Simulation summary

Calculations on Co on La's site in hexagonal La2O3 [P-3m1] (net spin 3 μB at charge -1 and 2 μB at charge -2, in a metastable form at charge -1) with hybrid DFT (HSE06) (remark: it has rearranged away from the named sites; such energies were too low in their lab check) yield a vertical emission energy if radiative (electron capture at charge -1) of 0.49 eV and a vertical photoionization energy (electron release from charge -2) of 2.78 eV.
With r2SCAN-D4/SMD//B3LYP-D4, we obtain for the Si–H bond-breaking reaction of the model silicon cluster SiH2(SiH3)-H with NH2O⁻ in water (3 further explicit waters, etchant at 1 mol/L, associative path) (remark: this method missed its lab check) a Gibbs energy barrier at 25 °C (largest rise from the reactants or any minimum reached first) of 57.4 kJ/mol and a log10 of the Eyring rate per bond in s⁻¹ (25 °C, 1 mol/L of etchant) of 2.7.
Calculations on CH2CH* → C2H2* + H* on the Al-terminated D0₂₃ ZrAl3(110) surface with rev-vdW-DF2 (remark: this method missed its lab check) yield an activation barrier from the adsorbed reactant of 0.82 eV.
Calculations on a Si atom (bonded to 3 Cl and Si) of intact adsorbed Si2Cl6 on ZrO2(-111) (monoclinic, clean surface) (coverage 0.75 per nm²) with HSE06 ΔSCF on r2SCAN+rVV10 geometries (remark: its lab check passed, but had no case like this; at best metastable, as a reacted form is lower) yield a core-level Si 2p3/2 binding energy (from the vacuum level of the adsorbate-free surface, calibrated to one measured line) of 107.66 eV.
With r2SCAN+rVV10, we obtain for initially bare rutile SnO2(110), after replacing 1.6 O per nm² by 2 Br each (1.29 nm² cell) (remark: sensitive to the slab's thickness) a shift of the vacuum level from the unmodified surface (against the potential deep in the slab) of 0.11 eV.
With rev-vdW-DF2, we obtain for Si2H6 adsorbed on Ni-terminated δ-Ni2Si(100) (axes b < a < c) precovered with 5.7 Cl per nm² (1.05 nm² cell) (remark: the layer rearranges into a higher form than its reference, and a lower one may exist; it may split as it lands) a shortest bond from adsorbate Si to surface Ni of 2.29 Å, a shortest bond from adsorbate H to surface Ni of 1.55 Å, a longest Si-H bond length within the adsorbate of 1.73 Å and a Si-Si bond length within the adsorbate of 2.36 Å.
Calculations on Ga_1 on Ti(0001) with transition-state theory on PBEsol (remark: the same calculation in r2SCAN+rVV10 missed its lab check on barriers; the program warned about an electronic state; only a scale, as the barrier is under 3 kT) yield a rate per path of hopping in the easiest direction (100 °C) of 2.2e+11 s⁻¹, a rate per path of hopping in the easiest direction (250 °C) of 4.7e+11 s⁻¹ and a rate per path of hopping in the easiest direction (400 °C) of 7.1e+11 s⁻¹.
With DFT (r2SCAN), we obtain for substitutional Pt on the Ge site at the 90° Shockley partial dislocation in Ge [Fd-3m] (Burgers vector 1/6⟨112⟩, line along ⟨110⟩, glide plane (111), core structure: glide set, with the single-period reconstruction, one defect per 16.1 Å of line) a distance from Pt to its nearest atom (in the bulk, charge 0) of 2.40 Å, a Löwdin charge of Pt (in the bulk, charge 0) of 0.40 e and a relaxation volume (in the bulk, charge 0) of -1.4 Å³.
Calculations on the (Ti_Hf + Zr_Hf) complex in monoclinic HfO2 (charge +1, spin 1/2, about C1 symmetry, nucleus: O with 3 Hf at 2.15 to 2.24 Å and 1 Ti at 2.24 Å, 2.83 Å from the atom with the most spin) with PBEsol on HSE06 geometries yield an isotropic ¹⁷O hyperfine coupling a of -0.61 MHz, an axial ¹⁷O hyperfine coupling b (A∥ = a + 2b) of -2.53 MHz, a quadrupole coupling eQVzz/h of ¹⁷O of -1.48 MHz and a net spin on the atom (in its Voronoi cell) of 0.014 electrons.
Calculations on N/Ir(100) adlayer system with atomic N (1.19 nm² cell) with optB88-vdW//rev-vdW-DF2 (remark: lies above a mixture of thinner and denser layers in rev-vdW-DF2) yield a mean formation energy per adsorbate (3.4 per nm², against N2(g)) of -0.11 eV.
With r2SCAN ΔSCF, we obtain for the (B_Al + Mg_Al) complex in wurtzite AlN [P6_3mc] (charge -1, atom: N with 1 B at 1.59 Å, 2 Al at 1.89 to 1.90 Å and 1 Mg at 2.07 Å, 1.6 Å from the defect) (remark: such values missed their lab check) a core-level N 1s binding-energy shift (relative to the perfect crystal) of -0.79 eV, an initial-state part of the N 1s shift (relative to the perfect crystal) of -0.72 eV and a final-state (screening) part of the N 1s shift (relative to the perfect crystal) of -0.07 eV.
Calculations on C at the Σ19 (116)[1-10] symmetric tilt grain boundary in bcc W (one solute atom per 0.62 nm²) with DFT (r2SCAN) (remark: only its sign was checked against measurements; the host has moments that may be an artifact) yield a Rice-Wang change in the work of separation per solute atom (negative if embrittling) (solute left where the cleavage finds it) of -0.25 eV and a change in the work of separation per area (solute left where the cleavage finds it) of -0.06 J/m².
Calculations on polar Pca2₁ HfO2 containing Y on 6.25% of cation sites together with compensating O-site vacancies on 1.56% of O sites ((001) film at -1% biaxial strain, one quasi-random Hf30Y2O63 cell, uniform polarization reversal with the polar and spacer layers swapping roles) with HSE06 on r2SCAN+rVV10 geometries yield a calculated band gap (at the transition state) of 5.38 eV.
Calculations on the aqueous oxidation of the Si-H bond of SiF3-H by peracetic acid with HF (3 further explicit waters, etchant at 1 mol/L, its parts already together, multistep oxidation) with r2SCAN-D4/SMD//B3LYP-D4 (remark: this method missed its lab check) yield a Gibbs energy of the reactant complex relative to the separated reactants (25 °C) of 14.9 kJ/mol, a Gibbs energy of the first transition state relative to the separated reactants (Si-O forms and 3 H transfers, 25 °C) of 21.7 kJ/mol, a Gibbs energy of the first intermediate relative to the separated reactants (adduct, 25 °C) of 18.1 kJ/mol, a Gibbs energy of the second transition state relative to the separated reactants (Si-F forms and H transfer, 25 °C) of 32.6 kJ/mol, a Gibbs energy of the second intermediate relative to the separated reactants (adduct, 25 °C) of 24.3 kJ/mol and a Gibbs energy of the third transition state relative to the separated reactants (H-O forms, Si-H breaks and O-O breaks, 25 °C) of 33.6 kJ/mol.
Calculations on a C atom (bonded to N and 2 C; one of 2 alike) of intact adsorbed benzotriazole on adsorbate-free CoSi2(111) cut to expose an intact Si-Co-Si sandwich layer (coverage 0.91 per nm²) with RPBE ΔSCF on r2SCAN+rVV10 geometries (remark: its lab check passed, but had no case like this) yield a core-level C 1s binding energy (from the Fermi level, calibrated to one measured line) of 285.98 eV.
Calculations on one zirconium atom on an unsupported GaSe monolayer with one selenium vacancy on the upper side with r2SCAN+rVV10 (remark: this method missed its lab check; a lower state that displaces an atom of the sheet isn't counted) yield a binding energy (at its deepest site, against the free atom, positive if bound) of 5.42 eV, an energy relative to bulk Zr (at its deepest site) of 0.54 eV and an energy relative to an adatom on the pristine sheet (at its deepest site) of -0.75 eV.
Calculations on gaseous triplet IrH(NH2)2(PF3)3 with ωB97X-D3(BJ) (remark: a species has a lower, rearranged form; a species is a high-lying triplet, not what would really form) yield a dipole moment of 1.56 D.
Calculations on Ga on Zn's site next to Li on Zn's site in InGaZnO4 [P2/m] (Ga and Zn ordered in rows, charge +1, spin 1/2, about C1 symmetry, nucleus: O with 2 Ga at 1.85 to 2.12 Å and 2 Zn at 2.05 to 2.06 Å, 2.62 Å from the atom with the most spin) with hybrid DFT (HSE06) yield a net p spin on the atom (in its PAW sphere) of 0.058 electrons.
With optB86b-vdW, we obtain for an antiparallel-stacked MgCl2 bilayer (interlayer sliding, AbC AcB → AbC BaC) (sites lettered from the bottom, anions in capitals) (remark: not checked against measurements) an energy of a shear domain wall (Frenkel-Kontorova model) of 0.414 eV/nm, an energy of a tensile domain wall (Frenkel-Kontorova model) of 0.667 eV/nm and a width of a tensile domain wall (Frenkel-Kontorova model) of 5.74 nm.
Calculations on oxygen interstitial defect in amorphous In-Ga-Zn oxide of metal composition In:Ga:Zn = 2:1:2 (at a site where it rests at charge 0 as a peroxide ion, with O bonded to Zn at 2.10 Å, In at 2.20 Å, In at 2.23 Å, and O bonded to In at 2.30 Å, In at 2.41 Å, In at 2.44 Å) with hybrid DFT (HSE06) (remark: a learned potential made the glass; not checked against measurements, and a related check on crystals missed; the RPA puts such levels lower in energy; one site in one model) yield a transition level below conduction band (0/-2) of 0.91 eV.
Calculations on the recoil ejection of NH from the surface of initially bare β-Si3N4(10-10), then modified (added HF: 0.8 per nm²) (kick along the outward normal to the group NH as a whole, which has 2 N-Si bonds to the surface and whose N lies 2.06 Å below the highest atom, 1.32 nm² cell at 0 K, one trajectory after a recoil of 9.198 eV) with r2SCAN molecular dynamics yield a kinetic energy of the NH along the normal (at 5.15 fs) of 6.91 eV, a kinetic energy of the NH along the normal (at 11.48 fs) of 3.49 eV, a kinetic energy of the NH along the normal (at 21.35 fs) of 1.23 eV, a kinetic energy of the NH along the normal (at 34.05 fs) of 0.88 eV, a kinetic energy of the NH along the normal (at 51.27 fs) of 0.55 eV and a kinetic energy of the NH along the normal (at 71.26 fs) of 0.46 eV.
Calculations on the reaction NH3 → NH2* + H* (dissociative adsorption) on Nb(110) clean surface (1.23 nm² cell) with r2SCAN+rVV10 (remark: not checked against measurements) yield an adsorption energy before reaction (negative if bound) of -1.10 eV and a reaction energy (from the separated reactants to the product) of -2.58 eV.
With transition-state theory with Eckart tunneling on PBE0-D3(BJ)//ωB97X-D3(BJ), we obtain for the homogeneous gas-phase protolytic reaction between PtF6 and CH3CH2OH producing Pt(CH3CH2O)F5 and HF (remark: the same calculation in ωB97M-V missed its lab check on rates; in ωB97M-V at 300 °C it's limited by collisions, so only an upper bound; overstated, as the saddle lies below the reactants; strong spin-orbit coupling is left out) a log10 of the rate constant in cm³ molecule⁻¹ s⁻¹ (100 °C, high-pressure limit) of -9.5, a log10 of the rate constant in cm³ molecule⁻¹ s⁻¹ (200 °C, high-pressure limit) of -9.7, a log10 of the rate constant in cm³ molecule⁻¹ s⁻¹ (300 °C, high-pressure limit) of -10.0 and a log10 of the rate constant in cm³ molecule⁻¹ s⁻¹ (400 °C, high-pressure limit) of -10.3.
With r2SCAN ΔSCF, we obtain for an O atom (of a hydroxyl; neighbours Zn at 2.04 Å (which has 4 O), Zn at 2.07 Å (4 O), In at 2.36 Å (5 O); H at 0.966 Å; 0.97 Å from the defect) at an O vacancy holding two H (charge +2; as one H on metal and a hydroxyl; the missing O was bonded to 1 In, 1 Ga and 2 Zn; nearest metals Zn at 2.0 Å, Zn at 2.0 Å, In at 2.2 Å, Ga at 2.4 Å and Zn at 3.4 Å) in amorphous indium gallium zinc oxide with an atomic ratio of In:Ga:Zn = 1:1:2 (remark: a learned potential made the glass; without the cell's charged background, about 0.2 eV higher per unit of positive charge) a core-level O 1s binding-energy shift (relative to its element's mean in the defect-free film) of 1.91 eV.